DFT results

orthorhombic CoZnSnO4 [Imma, orthorhombic], neutral Co-site vacancy (V_Co), 28-atom cell / HSE06 hybrid DFT / calculated occupied-unoccupied gap 1.484 eV / total magnetic moment per cell 9 μB / highest spin moment of any atom 3.200 μB
cubic Fr3FeF6(110) surface [Fm-3m, cubic], 10.1 Å film / DFT (PBEsol) / EA 3.7 eV
monoclinic Ag2HgSnS2Se2 [C2, monoclinic], As replacing S (As_S), 1 in 8 / MS0 / calculated occupied-unoccupied gap 0.000 eV
Y5S6 [C2/m], (010) surface, 5.8 Å film / DFT-LDA / workfunction 3.3 eV
orthorhombic HgGeSe(100) surface [Pmn21, orthorhombic], 9.7 Å film / HSE06 hybrid DFT / calculated Eg (direct) 1.120 eV
Mg2TaN3, (100)-oriented slab, about 10 Å thick ({11-20} on the underlying hexagonal axes), with Ca for the outermost Mg / TM / calculated Eg (direct) 1.848 eV
monoclinic Sc6Te3SeS2 [C2/m, monoclinic] / DFT (PBEsol) (remark: without LO-TO splitting) / highest phonon wavenumber at q = 0 (without LO–TO splitting) 357 cm-1
tetragonal HfPt7(100) surface [I4/mmm, tetragonal], 5.9 Å film / HSE06 hybrid DFT / mean density of states in a window of roughly ±0.2 eV centred on EF 0.651 states/eV per atom
cubic Co2Al3Si [Fd-3m, cubic], Fe replacing Co (Fe_Co), 1 in 8 / HSE06 hybrid DFT / ΔE_sub 1.0 eV
monoclinic BaMoO4 (barium molybdate(VI)) [C2/c, monoclinic], As replacing Mo (As_Mo), 1 in 4 / HSE06 hybrid DFT / calculated largest Eg near the Fermi energy 4.349 eV / calculated occupied-unoccupied gap 0.770 eV / total magnetic moment per cell 1 μB / highest spin moment of any atom 0.221 μB; vs lab value: undoped BaMoO4 (scheelite, I41/a): optical gap 4.47 eV (powder, ball-milled 30 min at 850 rpm, crystallite size 27 nm, UV-Vis absorption)
FeRhNi2 [P4/mmm], neutral Rh-on-Fe antisite, 32-atom cell / r2SCAN meta-GGA / mean density of states in a window of roughly ±0.4 eV centred on EF 0.648 states/eV per atom / spin polarization around the Fermi energy -36.92 % / total magnetic moment per cell 42.68 μB / highest spin moment of any atom 3.306 μB
orthorhombic YZrZn [Cmcm, orthorhombic], neutral Ar at an interstitial site (Ar_i), 36-atom cell / HSE06 hybrid DFT / mean density of states in a window of roughly ±0.4 eV centred on EF 0.550 states/eV per atom
triclinic K3ScH5F [P1, triclinic] / DFT-LDA (remark: doubtful: it includes the strain energy of another functional's geometry) / formation enthalpy -1.0 eV per atom
orthorhombic HfZr5FeNi [Fmm2, orthorhombic] / DFT (PBEsol) / mean atomic volume 19 Å³/atom
hexagonal WCoGe(10-10) surface [P-62m, hexagonal], 20.7 Å film / HSE06 hybrid DFT (remark: doubtful: it includes the strain energy of another functional's geometry) / surface energy σ 2.0 J/m²
trigonal Cr3WMo2C6 [P3m1, trigonal], Mn replacing Cr (Mn_Cr) (site 2 of 3), 8.33% Mn / HSE06 hybrid DFT / mean density of states in a window of roughly ±0.4 eV centred on EF 0.169 states/eV per atom